Q: What does HSE give for TaNb12Sb3 (Pmmm)?
A: The density of states within about 0.4 eV of the Fermi energy is 0.533 states/eV per atom.

Task: estimate the BLYP result for MnNiSn (F-43m).
Answer: density of states within about 0.4 eV of the Fermi energy 0.568 states/eV per atom, near-E_F spin polarization 14.24 % and maximum local spin moment 3.155 Bohr magnetons

Task: estimate the r²SCAN result for Cd substituting for Mo in Mo (Im-3m) (1 in 32) (remark: doubtful).
Answer: density of states within about 0.4 eV of the Fermi energy 0.573 states/eV per atom

Q: What does r²SCAN give for Ag3Cu (P4/nmm)?
A: The density of states within about 0.4 eV of the Fermi energy is 0.276 states/eV per atom.